Q: What does rev-vdW-DF2//r2SCAN+rVV10 give for the reaction Hf* + F* + CH4(g) → Hf(CH3)* + HF(g) at a top Hf atom (originally bonded to 5 F and 1 O) on amorphous HfO₂ with 6.7 F/nm² (1.19 nm² cell) (remark: not checked against measurements; one patch of a glass that a learned potential made; the surface is metastable, as it has a lower form)?
A: The reaction energy of the ligand's uptake is 2.27 eV.

Q: What does rev-vdW-DF2//r2SCAN+rVV10 give for the reaction ZrCl* + F* + SiCl4(g) → ZrCl2* + SiFCl3(g) at a top Zr atom (originally bonded to already come out onto the surface, 6.4 Å from its site, and has 6 F) on F-terminated m-ZrO₂(-111) (18.0 F nm⁻²) (in a rebuilt form of the surface, 1.33 nm² cell) (remark: not checked against measurements; the surface has many rebuilt forms, and lower ones may exist; the surface is metastable, as it has a lower form)?
A: The reaction energy of the ligand's uptake is -0.21 eV.

Task: estimate the ωB97M-V//r2SCAN+rVV10 result for the reaction Zr* + TMEDA(g) → Zr(TMEDA)* (TMEDA = tetramethylethylenediamine) at the added Zr atom (originally bonded to 6 F) on β-ZrF4(100) with one added ZrF4 unit (1.54 nm² cell) (remark: not checked against measurements).
Answer: reaction energy of the ligand's uptake -2.90 eV

Task: estimate the HSE06-D3(BJ)//r2SCAN+rVV10 result for the reaction Al* + F* + HCOOH(g) → Al(HCOO)* + HF(g) at a top Al atom (originally bonded to 3 O and 3 F) on fluorinated α-Al2O3(0001), with 15.3 F per nm² (1.37 nm² cell) (remark: not checked against measurements).
Answer: reaction energy of the ligand's uptake 0.54 eV

Q: What does r2SCAN+rVV10 give for the reaction Ga(HCOO)2* + HCOOH(g) → Ga(HCOO)3* + H* (on O) at a top Ga atom (originally bonded to 3 O) on bare beta-Ga₂O₃(010) (1.37 nm² cell) (remark: not checked against measurements; a state may be metastable; the surface is metastable, as it has a lower form)?
A: The reaction energy of the ligand's uptake is -2.10 eV.

Q: What does RPBE//r2SCAN+rVV10 give for the reaction Hf(C2H5)* + F* + C2H6(g) → Hf(C2H5)2* + HF(g) at a top Hf atom (originally bonded to 6 F) on HfF₄ surface with (100) orientation (1.52 nm² cell) (remark: not checked against measurements)?
A: The reaction energy of the ligand's uptake is 2.92 eV.

Task: estimate the rev-vdW-DF2//r2SCAN+rVV10 result for the reaction Ga(OCH3)* + F* + Si(CH3)3(OCH3)(g) → Ga(OCH3)2* + SiF(CH3)3(g) at a top Ga atom (originally bonded to 5 F) on GaF₃(01-12) slab at its fivefold-coordinated site (2.01 nm² cell) (remark: not checked against measurements; a state may be metastable).
Answer: reaction energy of the ligand's uptake -0.26 eV

Task: estimate the ωB97M-V//r2SCAN+rVV10 result for the reaction Al(Me2amd)* + F* + H(Me2amd)(g) → Al(Me2amd)2* + HF(g) (Me2amd = N,N'-dimethylacetamidinate) at a top Al atom (originally bonded to 5 F) on α-AlF3(01-12) at its fivefold site (1.92 nm² cell) (remark: not checked against measurements; a state may be metastable).
Answer: reaction energy of the ligand's uptake 1.87 eV